Simulation summary

| Crystal | Symmetry | Case | Functional | Remark | Result |
|---|---|---|---|---|---|
| the aqueous cleavage of the Si-N bond of SiF3-N(CH3)2 (a cluster model of SiCN) by water (helped by H3PO4) | - | 3 further explicit waters, etchant at 1 mol/L, associative path | r2SCAN-D4/SMD//B3LYP-D4 | this method missed its lab check; no saddle was found, so a constrained structure stands in for it | Gibbs energy of the fourth transition state relative to the separated reactants (Si-N breaks, 25 °C) -13.8 kJ/mol |
| ZnO:Li,Sc (16.7 and 16.7 cat%, respectively), layered hexagonal structure with the layers fixed flat | - | fully relaxed, single Zn32Li8Sc8O48 SQS | r2SCAN+rVV10 | - | effective coordination number of O 4.5; mean bond length of O 2.034 Å |
| amorphous indium gallium zinc oxide with an atomic ratio of In:Ga:Zn = 2:3:1 | - | In atom (neighbours O at 2.07, 2.09, 2.13, 2.15 and 2.26 Å; nearest metal Zn at 3.16 Å; 4.34 Å from the defect) at an O vacancy holding one H (charge 0; as H on metal; the missing O was bonded to 2 In and 2 Ga; nearest metals Ga at 2.0 Å, In at 2.1 Å, Ga at 2.2 Å, In at 2.2 Å and Zn at 3.4 Å) | HSE06 on r2SCAN geometries | not checked against measurements; a learned potential made the glass; it may ionize in a larger cell; this method's Ga and In couplings were 30 to 70% too small in two measured radicals; the isotropic part lacks core polarization; this form is never the stable one in HSE06 | isotropic ¹¹⁵In hyperfine coupling 178 MHz; principal ¹¹⁵In hyperfine value (smallest in size) 177 MHz; principal ¹¹⁵In hyperfine value (middle in size) 178 MHz; principal ¹¹⁵In hyperfine value (largest in size) 180 MHz |
| single In atom adsorbed at an A-type, square-microfaceted step of Cu(111) | - | - | transition-state theory on RPBE with r2SCAN+rVV10's prefactor | the same calculation in r2SCAN+rVV10 missed its lab check on barriers | rate per path of hopping along the step's foot (25 °C) 2.7e+10 s⁻¹; rate per path of hopping along the step's foot (100 °C) 6.2e+10 s⁻¹ |
| amorphous porous organosilicate (SiCOH) with a 2:3 molar ratio of methyl groups to silicon (Si27C18O45H54 structural model) | - | reaction Si-O + CH3OH → Si-OCH3 + H-O of one molecule with one Si-O bond, search over bonds of this kind, lowest result | r2SCAN+rVV10 | barely checked against measurements; the glass is a bond-switching model; probably about 0.2 eV too low, to judge by coupled cluster on molecules | transition-state energy (relative to the free gas and the empty glass) 0.73 eV |
| a free-standing (-111) film of 6 cation layers cut from monoclinic (P21/c) ZrO2 | - | with 2 H2O taken up on each face, doped with 2 N for O and 1 O vacancy per 44 Å² cell, dopants in the middle layers | r2SCAN+rVV10 | not checked against measurements; sensitive to the arrangement of H; the k-mesh can miss a band edge | ionisation energy (face with the higher vacuum level) 6.54 eV; ionisation energy (face with the lower vacuum level) 6.31 eV; electron affinity (face with the higher vacuum level) 3.18 eV; electron affinity (face with the lower vacuum level) 2.95 eV; calculated band gap (counting any surface states) 3.36 eV |
| parallel bilayer of GaSe-type InS in AbbA BccB stacking | - | stacking order: bottom → top, anions: uppercase | rev-vdW-DF2 | not checked against measurements | calculated band gap 1.29 eV |
| sapphire (aluminum oxide) | - | V_Al–Ga_Al pair, charge -2, spin 1/2, about C1 symmetry, nucleus: Al with 6 O at 1.86 to 1.94 Å, 1.89 Å from the atom with the most spin | DD-PBE0 on HSE06 geometries | - | quadrupole coupling eQVzz/h of ²⁷Al -3.65 MHz; net spin on the atom (in its Voronoi cell) -0.005 electrons |
| rutile titania | P42/mnm, tetragonal | point defect Tc_Ti, total spin moment of 0 μB in the +3 charge state and 1 μB in the +2 charge state | HISS | depends on the cell's size; such values missed their lab check | emission width at 0 K (electron capture at charge +3) 0.61 eV |
| adsorbed SiH3 on a CoSi(100) surface terminated by cobalt and silicon and already carrying 2.6 acetylacetonate ligands per square nanometer | - | 1.56 nm² cell, acac: acetylacetonate | optB88-vdW//rev-vdW-DF2 | the same calculation in rev-vdW-DF2 missed its lab check on clean surfaces | formation energy (against SiH4(g) and H2(g)) -0.25 eV |
| amorphous InZnO_x (In/Zn = 1/1) | - | O atom (bonded to 1 In and 3 Zn; 3.36 Å from the defect) at interstitial H (charge +1; as a hydroxyl; nearest metals Zn at 2.3 Å, Zn at 2.3 Å, Zn at 2.6 Å, In at 2.6 Å and In at 2.8 Å) | DFT (r2SCAN) | not checked against measurements; a learned potential made the glass; without the cell's charged background, about 0.2 eV higher per unit of positive charge; with the core hole its sign may differ | initial-state O 1s binding-energy shift (relative to its element's mean in the defect-free film) -0.06 eV; initial-state O 1s binding-energy shift (relative to the same atom without the defect) 0.04 eV |
| α-cristobalite SiO2(101) with 4.9 single silanols per nm² | - | reaction O-SiH(NMe2)2* + OH → O-SiH(NMe2)(OH)* + NMe2 (ligand's substitution by a radical; following O-H* + SiH(NMe2)3 → O-SiH(NMe2)2* + HNMe2; the grafted Si is bonded to one O of the surface), 1.63 nm² cell | HSE06-D3(BJ)//r2SCAN+rVV10 with a ωB97M-V cluster correction | not checked against measurements; a higher saddle may lie on the way | transition-state energy (relative to the separated reactants) -1.63 eV; reverse barrier (from the adsorbed products) 0.52 eV; overall barrier (largest rise from any state to a later one, desorption included) 0.73 eV |
| extra Fe atom in OSG (SiCOH) with a methyl group on every Si | - | charge +1, Fermi level at the gap centre, ⟨lowest-energy site⟩ averaged over the simulation cells | r2SCAN+rVV10 on r2SCAN geometries | not checked against measurements; the glass is a bond-switching model | solution energy (against bulk Fe) 3.09 eV; solution energy (against a free Fe atom) -1.80 eV |
| the aqueous cleavage of the Si-Si bond of Si(SiH3)2F-SiH3 (a cluster model of silicon) by F⁻ with NH4⁺ | - | 3 further explicit waters, etchant at 1 mol/L, its parts already together, associative path | r2SCAN-D4/SMD//B3LYP-D4 | this method missed its lab check; no saddle was found, so a constrained structure stands in for it | Gibbs energy of the second transition state relative to the separated reactants (Si-Si breaks, 25 °C) 78.1 kJ/mol |
| amorphous Ga-Zn oxide (Ga:Zn = 1:1) | - | O atom (bonded to 1 Ga and 2 Zn at 1.82 to 1.96 Å), defect-free, quenched sample 3 | HSE06 on r2SCAN geometries | such values missed their lab check; a learned potential made the glass | quadrupole coupling C_Q of ¹⁷O 5.04 MHz |
| β-Si3N4(10-10) with 4.5 NH2 and 4.5 NH per nm² | - | surface N atom (bonded to 2 H and Si, and to Zn of the adsorbate; donating 2 H bonds to N; level with the adsorbate-free surface's top heavy atom) beside intact adsorbed ZnEt2, coverage 0.76 per nm² | r2SCAN ΔSCF on r2SCAN+rVV10 geometries | its lab check passed, but had no case like this | core-level N 1s binding energy (from the vacuum level of the adsorbate-free surface, calibrated to one measured line) 402.39 eV; core-level N 1s binding-energy shift (relative to the substrate's own line) 1.04 eV; initial-state part of the N 1s shift (relative to the substrate's own line) 0.49 eV; final-state (screening) part of the N 1s shift (relative to the substrate's own line) 0.55 eV |